First-principles data

[HSE06 (relaxed in HSE06)] O interstitial defect in amorphous InGaZnO4, at a site where it rests at charge 0 as a peroxide ion, with O bonded to Zn at 2.05 Å, Ga at 2.07 Å, and O bonded to Ga at 1.95 Å, Zn at 2.10 Å, In at 2.28 Å (remark: a learned potential made the glass; not checked against measurements, and a related check on crystals missed; one site in one model): effective correlation energy U_eff = -0.09 eV